The reaction C5H5* → C5H4* + H* (ligand's decomposition on a metal; following CpH → C5H5* + H) on clean tungsten (110) surface (1.13 nm² surface cell) was studied in RPBE//r2SCAN+rVV10 (remark: not checked against measurements), where its reaction energy (negative = exothermic) equals -0.02 eV and its ΔE to the best-site product found equals -0.21 eV.
Within r2SCAN+rVV10, the reaction Sr-O + NH3 → Sr-NH2 + H-O of one molecule with one Sr-O bond in a-SrTiO3 (at a representative 2.5 Å Sr–O bond, with the attacked Sr coordinated by 8 O, and the leaving O by 1 Ti and 3 Sr at 94°, 106° and 114° to that bond) (remark: this method missed its lab check on reaction energies; a learned potential made the glass; other bonds change too; the search is unsure in glasses with a metal) is found to have an energy change on reaction, starting from the free gas and the gas-free glass (negative when favoured) of 1.37 eV.
Within RPBE//rev-vdW-DF2, the reaction H2* + Cl* → HCl* + H* on Si-terminated C54-TiSi2(111) precovered with 10.3 Cl per nm² (1.36 nm² cell) (remark: not checked against measurements; the surface itself rearranges; the layer rearranges into a lower form than its reference; an adsorbed state may be short-lived; the layer has a lower arrangement that the search missed; may include a further rebuilding of the surface) is found to have a ΔE_rxn (species adsorbed separately) of -0.13 eV.
Within rev-vdW-DF2, the reaction O3* → O2* + O* on Ru(0001) precovered with 5.9 Cl per nm² (1.02 nm² cell) (remark: not checked against measurements; an adsorbed state may be short-lived; it may split as it lands) is found to have a ΔE_rxn (species adsorbed separately) of -2.83 eV.
the elementary step cyclo[CCH(O)CH2CH2CHCHCH2CH2]* + O* -> cyclo[CCH(O)CH2CH2CCHCH2CH2]* + OH* on the Rh(100) surface was studied in RPBE//rev-vdW-DF2 (remark: not checked against measurements), where its ΔE_rxn (species adsorbed separately) equals -0.30 eV.
the SiHCl2–Cl bond-breaking step SiHCl3* → SiHCl2* + Cl* on Si-terminated TaSi2(10-12) with 3.9 N(CH3)2 nm⁻² preadsorbed (surface cell area 1.53 nm²) was studied in RPBE//rev-vdW-DF2 (remark: not checked against measurements; the layer rearranges into a higher form than its reference, and a lower one may exist), where its ΔE_rxn (species adsorbed separately) equals 1.45 eV.
Within rev-vdW-DF2, the reaction Al(CH3CH(CH2)CH3)3* + CuI* → Al(CH3CH(CH2)CH3)3I* + Cu* on Al/Cu-terminated η2-CuAl(001) (axes b < c < a) (remark: this method puts whole depositions too far uphill; a pose with a barely broken bond is lower) is found to have a ΔE_rxn (species adsorbed separately) of 0.63 eV.
Within r2SCAN+rVV10//rev-vdW-DF2, the reaction Al(acac)I2* → Al(acac)I* + I* on Al/Ir-terminated IrAl(110) (acac: acetylacetonate) (remark: this method puts whole depositions too far uphill) is found to have a ΔE_rxn (species adsorbed separately) of -0.69 eV.
Within rev-vdW-DF2, the reaction Al(N(CH3)2)(dmap)* → Al(N(CH3)2)* + dmap* on Al-terminated NiAl(100) (dmap: 1-dimethylamino-2-propoxide) (remark: this method puts whole depositions too far uphill) is found to have a ΔE_rxn (species adsorbed separately) of 0.01 eV.
Within optB88-vdW//rev-vdW-DF2, CF3C(O)O* dissociation to CF2C(O)O* + F* at the (100) surface of iridium (remark: not checked against measurements) is found to have a ΔE_rxn (species adsorbed separately) of -0.02 eV.
Within rev-vdW-DF2, the SiH3–H bond-breaking step SiH4* → SiH3* + H* on Si-terminated Mo3Si(110) with 3.7 PF3 nm⁻² preadsorbed (surface cell area 1.35 nm²) (remark: not checked against measurements; the layer rearranges into a higher form than its reference, and a lower one may exist) is found to have a ΔE_rxn (species adsorbed separately) of 0.16 eV.
the SiH3–Cl bond-breaking step SiH3Cl* → SiH3* + Cl* on Si-terminated NbSi2(10-12) with 3.9 N(CH3)2 nm⁻² preadsorbed (surface cell area 1.53 nm²) was studied in optB88-vdW//rev-vdW-DF2 (remark: not checked against measurements; an adsorbed state may be short-lived; the surface itself rearranges), where its ΔE_rxn (species adsorbed separately) equals -0.64 eV.
The reaction Hf-O + HBr → Hf-Br + H-O of one molecule with one Hf-O bond in a-Hf2Si2O5N2 (at one 2.05 Å bond picked for a low transition state, with the attacked Hf bonded to 4 O and 1 N, and the leaving O to 1 Si and 1 Hf at an angle of 139° to the bond) was studied in rev-vdW-DF2 on r2SCAN+rVV10 geometries (remark: the same calculation in r2SCAN+rVV10 missed its lab check on reaction energies; a learned potential made the glass; other bonds change too; the search is unsure in glasses with a metal; the molecule splits at another bond first; the attacked bond doesn't fully break), where its energy change on reaction, starting from the free gas and the gas-free glass (negative when favoured) equals -1.11 eV.
Within HSE06-D3(BJ)//r2SCAN+rVV10, the etch step (*Si)2SiBr2 + Cl(g) → (*Si)SiBr2Cl + *Si• (Cl• breaking the Si-Si back bond; once the site has reacted with 1 Br2) on Si(100)-(2×1) passivated with one Br per dimer atom (two per dimer) (1.18 nm² surface cell) (remark: not checked against measurements; includes the strain of a crowded layer; one ligand starts as a bridge to another atom; other bonds change too; without the halogen atom's spin-orbit coupling) is found to have an E(product) − E(separated reactants) of -2.14 eV.
CH3CH(CH3)O* dissociation to CH3C(CH3)O* + H* at the (111) surface of platinum was studied in RPBE//rev-vdW-DF2 (remark: not checked against measurements), where its ΔE_rxn (species adsorbed separately) equals -0.82 eV.
Within HSE06-D3(BJ)//r2SCAN+rVV10, the ligand transfer Cl* + HCOOH → HCOO* + HCl, which hands HCOO to a top Ga atom (originally bonded to 3 N and 2 Cl) on GaN(0001), with three Cl for every four top Ga atoms (1.05 nm² cell) (remark: not checked against measurements; other bonds change too; the polar slab has an unscreened field) is found to have a reaction energy to the adsorbed products, referenced to the separated reactants, excluding desorption of 0.52 eV.
Within optB88-vdW//rev-vdW-DF2, the reaction Ta((CH3)3CN)(N(CH3)2)2(NH2)* → Ta((CH3)3CN)(N(CH3)2)2(NH)* + H* on N-terminated ε-TaN(10-11) (remark: this method puts whole depositions too far uphill) is found to have a ΔE_rxn (species adsorbed separately) of -0.61 eV.
The reaction Si-O + HCl → Si-Cl + H-O of one molecule with one Si-O bond in a-Si4O5N2 (3 typical bonds, averaged) was studied in r2SCAN on r2SCAN+rVV10 geometries (remark: the same calculation in r2SCAN+rVV10 missed its lab check on reaction energies; a learned potential made the glass; many such bonds gave no path; at some sites the attacked bond doesn't fully break), where its energy change on reaction, starting from the free gas and the gas-free glass (negative when favoured) equals 1.63 eV.
Within optB88-vdW//rev-vdW-DF2, the splitting of surface-bound CH3CH(CH3)NC(CH2)NCH(CH2)CH2 into surface-bound CH3C(CH3)NC(CH2)NCH(CH2)CH2 and one hydrogen adatom on the nickel/silicon-terminated (010) face of NiSi (b the shortest axis, c the longest) (remark: not checked against measurements) is found to have a ΔE_rxn (species adsorbed separately) of 0.28 eV.
Within optB88-vdW//rev-vdW-DF2, the reaction Al(CH3)F2* → Al(CH3)F* + F* on Al-terminated D023-ZrAl3(110) (remark: this method puts whole depositions too far uphill) is found to have a ΔE_rxn (species adsorbed separately) of 0.27 eV.
Within rev-vdW-DF2, the ring opening of adsorbed cyclo[C(CH3)(NCH3)N(CH3)Si] to SiN(C(CH3)(NCH3))(CH3)* on Ni(111) (remark: not checked against measurements; a bond is so stretched that an adsorbate may be little more than its pieces) is found to have a ΔE_rxn (species adsorbed separately) of -0.51 eV.
Within rev-vdW-DF2//r2SCAN+rVV10, the reaction F* + H* → HF(g) (recombinative desorption) at facing atoms of two dimer rows (Ge-F and Ge-H) on otherwise hydrogen-covered, 2×1-reconstructed (001) surface of silicon (2.36 nm² supercell) (remark: not checked against measurements; a state with two lone dangling bonds may have a lower, spin-polarized form) is found to have a reaction energy to the separated products of 2.02 eV, a ΔE to the adsorbed products (before desorption) of 1.62 eV and a desorption energy of the gaseous byproduct of 0.41 eV.
Within RPBE//rev-vdW-DF2, acac(ads) + H2O(ads) → Hacac(ads) + OH(ads) on Cu(111) (Hacac: acetylacetone (enol), acac: acetylacetonate) (remark: not checked against measurements) is found to have a ΔE_rxn (species adsorbed separately) of -0.10 eV.
Within optB88-vdW//rev-vdW-DF2, the reaction CH3CH2CHC* → CH3CHCHC* + H* on Al-terminated Ni2Al3(10-11) (remark: not checked against measurements) is found to have a ΔE_rxn (species adsorbed separately) of 0.02 eV.
Within PBE0-D3(BJ) on r2SCAN+rVV10 geometries, the reaction Se-Se + HBr → Se-Br + H-Se of one molecule with one Se-Se bond in amorphous GeSe2 (at one 2.34 Å bond picked for a low transition state and for a low product, with the attacked Se bonded to 1 Se and 1 Ge, and the leaving Se to 1 Se and 1 Ge at an angle of 101° to the bond) (remark: the same calculation in r2SCAN+rVV10 missed its lab check on reaction energies; a learned potential made the glass; counted from a lower form of the glass) is found to have an energy change on reaction, starting from the free gas and the gas-free glass (negative when favoured) of -0.19 eV.
Within rev-vdW-DF2, the reaction SiH4* + I* → SiH3* + HI* on Mo/Si-terminated tetragonal MoSi2(110) (remark: not checked against measurements) is found to have a ΔE_rxn (species adsorbed separately) of 1.21 eV.
Within optB88-vdW//rev-vdW-DF2, Si2H6* → SiH3SiH2* + H* on Si/Ti-terminated Ti5Si3(0001) (remark: not checked against measurements; the program warned about an electronic state) is found to have a ΔE_rxn (species adsorbed separately) of -1.38 eV.
*MoOCl3 → *MoCl3 + *O on Mo5Si3(110) (Si-terminated) was studied in rev-vdW-DF2 (remark: this method puts whole depositions too far uphill; a bond is so stretched that an adsorbate may be little more than its pieces), where its ΔE_rxn (species adsorbed separately) equals -1.18 eV.
Within r2SCAN+rVV10, the reaction NH2* → NH* + H* (ligand's decomposition on a metal; following NH3 → NH2* + H) on clean aluminum (111) surface (1.10 nm² surface cell) (remark: not checked against measurements) is found to have a reaction energy (negative = exothermic) of -0.32 eV.
Within rev-vdW-DF2 on r2SCAN+rVV10 geometries, the reaction Si-O + H2O → Si-OH + H-O of one molecule with one Si-O bond in amorphous TiSi2O6 (lowest found in a search over such bonds) (remark: the same calculation in r2SCAN+rVV10 missed its lab check on reaction energies; a learned potential made the glass; the search is unsure in glasses with a metal) is found to have an energy change on reaction, starting from the free gas and the gas-free glass (negative when favoured) of -0.91 eV.
the surface reaction SiFI2(a) → SiI2(a) + F(a) on the Si termination of HfSi(210) (unit cell axes b < c < a) was studied in RPBE//rev-vdW-DF2 (remark: not checked against measurements), where its ΔE_rxn (species adsorbed separately) equals -0.23 eV.
The reaction W-O + HCl → W-Cl + H-O of one molecule with one W-O bond in amorphous WO3 (at one 1.93 Å bond picked as typical, with the attacked W bonded to 6 O, and the leaving O to 2 W at an angle of 109° to the bond) was studied in PBE0-D3(BJ) on r2SCAN+rVV10 geometries (remark: the same calculation in r2SCAN+rVV10 missed its lab check on reaction energies; a learned potential made the glass; its cells are open ones, with large voids; the search is unsure in glasses with a metal; the attacked bond doesn't fully break), where its energy change on reaction, starting from the free gas and the gas-free glass (negative when favoured) equals 0.15 eV.